DFT results

amorphous In-Ga-Zn oxide (In:Ga:Zn = 1:4:1), O atom (neighbours Ga at 1.86 Å (which has 4 O), Ga at 1.88 Å (4 O), Ga at 1.89 Å (5 O)), defect-free, quenched sample 4, 1 eV broadening, energy scale calibrated to ZnO's measured peak by LAK with a full core hole on r²SCAN geometries (remark: such values missed their lab check; a learned potential made the glass) -> oxygen K-edge photoabsorption onset (defined by σ reaching 0.25 Mb) 532.97 eV, E_centroid (O K-edge XAS, 528–548 eV) 538.80 eV, energy of the 1st of 2 peaks in the oxygen K-edge X-ray absorption spectrum 534.7 eV, photon energy of O K-edge absorption peak 2 of 2 537.1 eV
bare α-Al2O3(1-102), ordered monolayer of the sulfonic acid C4H10O3S (R-SO3H → RSO3* + H*, R = butyl, H* on a surface anion), 4.11 molecules per nm², 1 per cell by rev-vdW-DF2 (remark: not checked against measurements) -> SAM formation energy per molecule vs the unfunctionalized surface and gas-phase precursor (negative if exothermic) -3.63 eV, reaction energy per unit area relative to the uncoated surface and gas-phase molecules (negative = favorable) -14.9 eV/nm²
OH/H-terminated Ge(100)-(2×1) (one of each per dimer, all OH on the same side of the dimer row), C atom (in C6H18N3Zr; bonded to 3 H and N; one of 6 alike) of the adsorbed product of the step O-H* + Zr(NMe2)4 → O-Zr(NMe2)3* + HNMe2, coverage 0.78 per nm² by HSE06 ΔSCF on r²SCAN+rVV10 geometries (remark: not checked against measurements; the product may have lower forms) -> ΔBE C 1s vs. isolated Zr(NMe2)4 molecule (C bonded to 3 H and N, 8-atom average) -0.54 eV
amorphous phase of In-Ga-Zn-O with 2:1:3 cation stoichiometry, In atom (bonded to 6 O; to 5 O without the defect; 3.89 Å from the defect) at interstitial H (charge +1; as a hydroxyl; nearest metals Zn at 2.5 Å, Zn at 2.5 Å, Zn at 2.6 Å, In at 2.7 Å and In at 3.2 Å) by r²SCAN (remark: not checked against measurements; a learned potential made the glass; includes a lasting rearrangement of the glass; without the cell's charged background, about 0.2 eV higher per unit of positive charge; with the core hole its sign may differ) -> initial-state In 1s binding energy relative to the average for indium in the defect-free film 0.33 eV, initial-state chemical shift of the In 1s XPS binding energy from the same atom's defect-free value 0.39 eV
C-type yttria, N-N pair (NO–NO), charge +2, spin 1, about C2 symmetry, nucleus: O with 4 Y at 2.22 to 2.35 Å, 3.03 Å from the atom with the most spin, mean of 2 alike by r²SCAN on HSE06 geometries -> net spin within the atom's Voronoi cell -0.002 electrons
monoclinic HfO2 (P21/c), interstitial W, in its lowest form at each charge by HSE (remark: the spin is unsure; not checked against measurements) -> defect relaxation volume for q = 0 12.0 Å³, slope of the defect formation energy versus biaxial strain in the (001) plane (tensile positive) for charge state 0 -235 meV/%, strain derivative of the defect formation energy under uniaxial tension along [100], charge state 0 -113 meV/%
low-cristobalite SiO2(101) (single-silanol coverage: 4.9 nm⁻²), band of the torsion of OH bonded to Si (one mode per cell) at the reacting site before the step O-HfBr3* + H → O-HfBr2* + HBr (earlier: HfBr4 binds at O-H and loses Br as HBr), 1.6 nm² cell by GGA-PBEsol (remark: not checked against measurements) -> integrated IR absorption intensity per cell, polarised along the surface normal 1.8 km/mol
reaction vtms* → Si(CH3)2(CHCH2)* + CH3* on Al/Cu-terminated η2-CuAl(001) (axes b < c < a), vtms: vinyltrimethylsilane, SiC5H12 by rev-vdW-DF2 (remark: this method missed its lab check) -> forward barrier E_a,fwd, referenced to the adsorbed reactant 1.59 eV, apparent activation energy relative to the gas-phase reactant -0.08 eV
β-Si3N4 (P63/m), Mg on Si's site next to interstitial H, net spin 1 μB at charge -2 and 0 μB at charge -3 by DD-r²SCAN + one-dimensional multiphonon theory with HSE06 coupling (remark: one charge is never the lowest (negative U); it has rearranged away from the named sites; the pair isn't bound at some charges; one vibration describes it poorly; from an extrapolated curve; other routes probably dominate; such values missed their lab check badly, and real capture can be far faster) -> direct nonradiative multiphonon hole capture cross section at T = 300 K, initial charge state -3 3.3e-21 cm²
a single Ag adatom on Ru(0001) under 1.5% of biaxial tension by r²SCAN+rVV10 (remark: not checked against measurements; the program warned about an electronic state) -> ΔE_hop, easy direction 0.075 eV
*Hf(NH)Cl2 → *Hf(NH)Cl + *Cl on the Hf/N-terminated HfN(100) facet by optB88-vdW//rev-vdW-DF2 (remark: this method puts whole depositions too far uphill) -> energy of reaction with all species adsorbed separately -0.09 eV
the aqueous cleavage of the Zr-N bond of ZrF3-NH2 (a cluster model of the oxidised surface of a nitride of Zr) by H2O2 (keeping its O-O bond), 3 further explicit waters, etchant at 1 mol/L, a path on which the metal first binds the new group by ωB97M-V/SMD//B3LYP-D4 (remark: this method missed its lab check; includes the metal's uptake of water; the metal may hold too few waters) -> Gibbs free energy change from the separated reactants to the product complex at 25 °C -166.3 kJ mol⁻¹
gas-phase dissociation CoCp(C2Me2)(CO)⁺ → CoCp(CO) + MeC≡CMe⁺, C2Me2: 2-butyne by ωB97M-V//ωB97X-D3(BJ) (remark: not checked against measurements; the double hybrid and the other functionals disagree) -> ΔE of dissociation at 0 K 3.75 eV
antiparallel ZnBr2 bilayer built from CdI2-type layers, AbC AcB stacked, sites lettered from the bottom, anions in capitals by r²SCAN+rVV10 (remark: rough, as the fitted sliding curve is poor) -> wavenumber of the rigid-layer shear mode 13.4 cm-1
near-interfacial V_O in an amorphous La2O3/SiO2 bilayer, both layers amorphous, 2.4 Å into the amorphous La2O3 from interface 1, at a site bonded to 3 La by HISS (remark: one site in one model; not converged with the cell's size; a broken-symmetry spin state; the same calculation in HSE06 missed its lab check) -> effective correlation energy U for defect charge q = -1 0.39 eV
the reaction CH3N* → CH3* + N* on Al-terminated NiAl(100) by optB88-vdW//rev-vdW-DF2 (remark: not checked against measurements) -> energy of reaction with all species adsorbed separately -0.91 eV